Computed values

crystal, symmetry, case, functional, computed band-gap energy [eV]
In2SeS, Pmn2_1, -, HSE06, 2.14
USbAsO6, Cm, "two-dimensional crystal, 2 layers thick", rVV10, 1.23